First-principles data

Cr₄Al₃ (space group I4/mmm), under biaxial strain of +1.6% in the (001) plane | DFT-LDA (remark: doubtful) | electronic DOS in a window of about ±0.2 eV centered on the Fermi energy 0.556 states/eV per atom | spin polarization P close to the Fermi level 15.31 % | max. atomic spin moment ms 1.066 μ_B
InAl₄N₂As₃ (space group I4̄m2) | HSE06 hybrid DFT | electronic DOS in a window of about ±0.2 eV centered on the Fermi energy 0.074 states/eV per atom
BaAl4 (space group I4/mmm), +1.5% biaxial strain in the (001) plane | SCAN | electronic DOS in a window of about ±0.2 eV centered on the Fermi energy 0.276 states/eV per atom | strain energy 3.004 meV per atom | mean in-plane stress σ∥ (positive = tensile) 1.450 GPa
ZrCoAs (space group P4/nmm), lattice fixed to that of ZrIrAs | OFR2 | electronic DOS in a window of about ±0.2 eV centered on the Fermi energy 0.981 states/eV per atom